Calculated properties

With r2SCAN+U, we obtain for MnFeSnSb2(PO4)6 in P1 a density of 3.85 g/cm³ and an energy above competing phases of 31 meV/atom. With DFT (r2SCAN), we obtain for rhombohedral ordered Ga0.5Al1.5O3 in R-3, rhombohedral a magnetic moment of 0.00 μB/atom. With HSE06+D3, we obtain for InSb3Te6 in P21/m a calculated band gap of 0.30 eV. Calculations on trigonal MgBa3Ge2O8 in P-3, trigonal with hybrid DFT (HSE06) yield a calculated least direct gap of 5.79 eV and a calculated band gap with spin-orbit coupling of 5.73 eV. Calculations on tetragonal Cd2Cu4MnTi6(001) in I4/mmm, tetragonal (NM calculation) with DFT (r2SCAN) yield a surface energy of 0.84 J/m2. Calculations on Sr3As2O6 in R-3 with DFT (r2SCAN) yield a shear modulus of 37 GPa and a Young's modulus of 96 GPa. With r2SCAN+U, we obtain for tetragonal V3O4(101) in I41md, tetragonal (on: cation) an adsorption energy of CO on a metal or metalloid ion of -1.22 eV. With DFT (PBEsol), we obtain for trigonal NbHfN2 in P-3m1, trigonal a bulk modulus of 292 GPa. Calculations on orthorhombic AcSCl(101) in Pnma, orthorhombic with r2SCAN+rVV10 yield a surface energy of 0.65 J/m2. Calculations on inverse spinel Zn2SnO4 in Imma with r2SCANh yield a magnetic moment of 0.00 μB/atom. Calculations on triclinic Cd7Mg16Sb2Te23(001) in P1, triclinic with DFT (r2SCAN) yield a surface energy of 0.29 J/m2. Calculations on cubic AlLiO2 in Fd-3m, cubic with GW (G0W0@r2SCAN) yield a calculated band gap of 9.98 eV. Calculations on tetragonal Zn6O5F2 in I-4m2, tetragonal with DD-RSH-CAM with spin-orbit coupling yield a calculated excess of the least direct gap over the band gap by DD-RSH-CAM of 0.00 eV. With HSE06+D3, we obtain for monoclinic Cd4S4HCl in P21/m, monoclinic a calculated band gap of 2.64 eV. Calculations on the (100) surface of thiospinel CuIr2S4 in Fd-3m with the study of adsorption in HSE06 (starting from r2SCAN+rVV10's structures) yield an adsorption energy of H by HSE06 of -1.11 eV. Calculations on triclinic Y12O25 in P1, triclinic with r2SCAN+rVV10 yield a density of 5.17 g/cm³, an energy above competing phases of 40 meV/atom and a cohesive energy of 6.50 eV/atom. With DFT (r2SCAN), we obtain for NaZr3N3H in Pm-3m a volume of 11.9 Å³/atom. With DFT (r2SCAN), we obtain for the (40-1) surface of CuMg2ScSe4 in Cm a surface energy of 0.46 J/m2. With DFT (r2SCAN), we obtain for monoclinic ZrPdO4 in P2/c, monoclinic a shear modulus of 70 GPa and a Young's modulus of 187 GPa. Experiment gives TcSi (P213) a density of 7.848 g/cm³ (X-ray). With DFT (r2SCAN), we obtain for cubic TcSi in Pm-3m, cubic a density of 8.18 g/cm³, a cohesive energy of 5.89 eV/atom and a states at Fermi level of 0.626 per eV per atom. Calculations on Fe10Pt17Al3 in P-1 with DFT (r2SCAN) yield a volume of 14.2 Å³/atom. With DFT (r2SCAN), we obtain for Zr4Mn3Fe3Ni2 in P-6m2 a volume of 15.4 Å³/atom. With r2SCAN+rVV10, we obtain for monoclinic Mg3N6Te2(131) in C2/m, monoclinic (remark: may be polar) a surface energy of 0.92 J/m2. Calculations on hexagonal Y2NaS3 in P63/mmc, hexagonal with DFT (r2SCAN) yield a formation energy of -2.12 eV/atom. With DFT (r2SCAN), we obtain for monoclinic GaIr5Ta4 in P2/m, monoclinic a bulk modulus of 277 GPa. With DFT (r2SCAN), we obtain for rhombohedral Al5CuNi2 in R-3m, rhombohedral a formation energy of -0.47 eV/atom. Calculations on triclinic W3Cl2F14 in P-1, triclinic with a fit to the RPA's screening (on r2SCAN's bands) yield an inverse range of the screening of 1.29 Å⁻¹. With r2SCAN+rVV10, against HSE06's band edges, we obtain for Sb on S's site in Zn5In4Ga4S17 in I-4 a defect's donor level, below the conduction-band bottom of 1.41 eV, a Sb's acceptor level above the valence-band top of 1.90 eV and a defect's deepest level, from the nearer band edge of 1.20 eV. Calculations on trigonal Hf2O in P-3m1, trigonal with DFT (r2SCAN) yield a density of 13.49 g/cm³, a cohesive energy of 7.04 eV/atom and a states at Fermi level of 0.214 per eV per atom. Calculations on tetragonal SnRu4Ti2Ge in I41/amd, tetragonal with DFT (r2SCAN) yield a volume of 14.5 Å³/atom. With r2SCAN+U, we obtain for monoclinic Mn31SbO32 in Cm, monoclinic (remark: the magnetic order is undecided) a magnetic moment of 0.08 μB/atom. Calculations on Ba4Ga8Ge15 in I-42m with DFT (r2SCAN) yield a shear modulus of 49 GPa and a Young's modulus of 118 GPa.